La5Si3O13 [P63/m, no. 176] | r²SCAN | energy of formation: -3.5 eV/atom